Simulation summary

## CaMnCl6, V_Ca^× defect in a sheet, calculated in a cell of 32 atoms
WC results
work function: 7.24 eV

## AgCr4AlS8 in F-43m, no. 216, Al_Cr^× defect, calculated in a cell of 28 atoms
SCAN+rVV10 results
remark: not the ground state
net spin moment of the cell: 21 μB
largest spin moment on one atom: 3.003 μB